Simulation summary

At the r2SCAN level, Pd$_{9}$Zr$_{2}$Ge [#123] shows a mean Bader charge (Zr) of 1.82 e, a mean Bader charge (Pd) of -0.45 e and a mean Bader charge (Ge) of 0.43 e.

According to r2SCAN, Lu$_{3}$B$_{5}$O$_{12}$ [#53] has a mean electron mass of 1.10 m_e.

According to r2SCAN, Sc2RuCu [P4/mmm] has a permittivity at 633 nm (ε1) of 0.09 and a permittivity at 633 nm (ε2) of 15.

According to r2SCAN, ScZr2Ga6 [P6/mmm] has a quadrupole coupling size (Zr) of 7.32 MHz, a highest NQR line (Zr) of 2.19 MHz, a field gradient Vzz (Ga) of 0.59 ×10²¹ V/m², a field gradient's asymmetry (Ga) of 0.22, a quadrupole coupling size (Ga) of 2.46 MHz and a highest NQR line (Ga) of 1.24 MHz.

According to r2SCAN, TiSc$_{3}$C$_{2}$Se$_{2}$ [#156] has a colour CIELAB (L*) of 70, a colour CIELAB (a*) of -3, a colour CIELAB (b*) of 5 and a colour CIELAB (C*) of 6.

According to r2SCAN, Pt$_{2}$Co [#8] has a plasma frequency of 5.63 eV, a rms Fermi velocity of 4.90 ×10⁵ m/s, a resistivity times mean free path of 9.35 ×10⁻¹⁶ Ω m², a lowest plasma frequency of 4.26 eV, a highest plasma frequency of 6.81 eV and a resistivity times mean free path along best axis of 5.91 ×10⁻¹⁶ Ω m².

At the r2SCAN+rVV10 level, Ag$_{2}$SbTeSe$_{2}$ [#36] shows a field gradient Vzz (Te) of 39.0 ×10²¹ V/m², a field gradient's asymmetry (Te) of 0.96, a field gradient Vzz (Se) of 28.6 ×10²¹ V/m² and a field gradient's asymmetry (Se) of 0.17.

According to r2SCAN, PdLaSi$_{3}$ [#107] has a reflectance (450 nm) of 54 %, a reflectance (550 nm) of 55 %, a reflectance (633 nm) of 55 % and a reflectance (650 nm) of 55 %.

According to r2SCAN, BiYbBa$_{2}$O$_{6}$ [#148] has a mean Bader basin volume (Ba) of 23.2 Å³, a mean Bader basin volume (Yb) of 11.7 Å³, a mean Bader basin volume (Bi) of 12.1 Å³ and a mean Bader basin volume (O) of 14.3 Å³.

According to r2SCAN+U, K3NiPd3O8 [C2/m] has a Neel temperature of 23 K, a mean field temperature of 36 K, a Curie Weiss temperature of 7.8 K, a magnon bandwidth of 26 meV, a fastest magnon speed of 2.4 km/s and a slowest magnon speed of 1.2 km/s.

At the r2SCAN level, AuPdSrSi$_{2}$ [#119] shows a bulk modulus of 101 GPa.

At the r2SCAN level, Al$_{2}$FeCr$_{3}$ [#99] shows a Curie Weiss temperature of -2120 K.

According to r2SCAN+rVV10, UPaCaS$_{6}$ [#163] has a volume of 26.7 Å³/atom.

At the r2SCAN level, GaMgAg$_{2}$S$_{4}$ [#82] shows an electrons per atom (filled shells, Ag 4d) of 9.7, a band centre from the Fermi level (filled shells, Ag 4d) of -3.16 eV, an electrons per atom (filled shells, Ga 4s) of 0.9, a band centre from the Fermi level (filled shells, Ga 4s) of -8.03 eV, an electrons per atom (filled shells, Ga 4p) of 1.7 and an electrons per atom (filled shells, S 3p) of 4.9.

According to r2SCAN, ScNi2Zn4 [I4/mmm] has a bulk modulus of 129 GPa.

According to r2SCAN+rVV10, CsYCoSe3 [Cmcm] has a band centre from the valence band top (filled shells, Se 4p) of -2.19 eV.

At the r2SCAN level, GaHoO$_{3}$ [#62] shows a volume of 10.8 Å³/atom.

According to r2SCAN, CsC4O3N2H4I [P-1] has a mean Bader basin volume (Cs) of 38.7 Å³, a mean Bader basin volume (C) of 5.9 Å³, a mean Bader basin volume (O) of 19.5 Å³, a mean Bader basin volume (N) of 14.8 Å³, a mean Bader basin volume (H) of 4.3 Å³ and a mean Bader basin volume (I) of 57.7 Å³.

At the r2SCAN level, Sm$_{3}$Pm$_{5}$N$_{8}$ [#166] shows a volume of 16.4 Å³/atom.

According to r2SCAN, InAg$_{4}$Sc [#216] has a states at the Fermi level per eV per atom of its element (Sc 3d) of 0.24, a states at the Fermi level per eV per atom of its element (Ag 4d) of 0.011, a states at the Fermi level per eV per atom of its element (In 5s) of 0.011 and a states at the Fermi level per eV per atom of its element (In 5p) of 0.19.

At the r2SCAN+rVV10 level, boron nitride (BN) [#42] shows a mean electron mass of 0.47 m_e.

At the r2SCAN+rVV10 level, Ba$_{2}$TlNaBr$_{6}$ [#146] shows a mean electron mass of 1.40 m_e.

According to r2SCAN+rVV10, TaNSe [#166] has a field gradient Vzz (Ta) of -4.91 ×10²¹ V/m², a field gradient's asymmetry (Ta) of 0.00, a quadrupole coupling size (Ta) of 377 MHz, a highest NQR line (Ta) of 80.7 MHz, a field gradient Vzz (N) of -1.01 ×10²¹ V/m² and a field gradient's asymmetry (N) of 0.00.

At the r2SCAN level, CoDyC [#131] shows a net moment without 4f moments of 0.00 μB per formula unit.